crystal & case & functional & remark & result \\
\hline
non-crystalline ScO (atomic ratio Sc:O = 40:60) & scandium-site titanium, average over sites & DFT-HSE06 & this method failed its lab check; a learned potential made the glass & transition level above valence band (+1/0) 3.69 eV; transition level below conduction band (+1/0) 1.80 eV; transition level above valence band (0/-1) 4.82 eV; transition level below conduction band (0/-1) 0.66 eV \\
non-crystalline HfSiNO (atomic ratio Hf:Si:N:O = 18.2:18.2:18.2:45.5) & silicon-site platinum, average over sites & DFT-r2SCAN & the same calculation in HSE06 failed its lab check in oxides; a learned potential made the glass & transition level above valence band (+1/0) 0.66 eV; transition level above valence band (0/-1) 1.19 eV; transition level above valence band (-1/-2) 1.60 eV; transition level above valence band (-2/-3) 2.30 eV; transition level above valence band (0/-2) 1.39 eV; transition level above valence band (-1/-3) 1.95 eV \\
non-crystalline AlHfO (atomic ratio Al:Hf:O = 25:12.5:62.5) & aluminum-site cadmium, average over sites & DFT-HSE06 & this method failed its lab check; a learned potential made the glass; the carrier often lies away from the defect & transition level above valence band (0/-1) 1.00 eV; transition level below conduction band (0/-1) 4.74 eV \\
amorphous ZrO2 & interstitial C, mean over sites & DFT-r2SCAN & the same calculation in HSE06 failed its lab check; a learned potential made the glass & transition level above valence band (+4/+3) 2.67 eV; transition level above valence band (+3/+2) 1.48 eV; transition level above valence band (+2/+1) 2.92 eV; transition level above valence band (+1/0) 2.73 eV; transition level above valence band (0/-1) 2.92 eV; transition level above valence band (-1/-2) 2.78 eV \\
non-crystalline SrTiO (atomic ratio Sr:Ti:O = 20:20:60) & nitrogen interstitial, average over sites & DFT-r2SCAN & the same calculation in HSE06 failed its lab check; a learned potential made the glass & transition level above valence band (0/-3) 2.32 eV; transition level above valence band (+1/-3) 2.14 eV \\
non-crystalline LaO (atomic ratio La:O = 40:60) & lanthanum-site hafnium, average over sites & DFT-r2SCAN & the same calculation in HSE06 failed its lab check; a learned potential made the glass & transition level above valence band (+1/0) 3.25 eV; transition level above valence band (0/-1) 3.37 eV; transition level above valence band (+1/-1) 3.31 eV \\
non-crystalline SiO (atomic ratio Si:O = 33.3:66.7) & silicon-site beryllium, average over sites & DFT-r2SCAN & the same calculation in HSE06 failed its lab check; a learned potential made the glass & transition level above valence band (0/-1) 1.73 eV; transition level above valence band (-1/-2) 3.16 eV \\
amorphous Zr2Al2O7 & interstitial N, mean over sites & DFT-HSE06 & this method failed its lab check; a learned potential made the glass & transition level above valence band (+1/0) 2.33 eV; transition level below conduction band (+1/0) 2.94 eV; transition level above valence band (0/-1) 2.55 eV; transition level below conduction band (0/-1) 2.72 eV; transition level above valence band (-1/-2) 3.49 eV; transition level below conduction band (-1/-2) 1.78 eV \\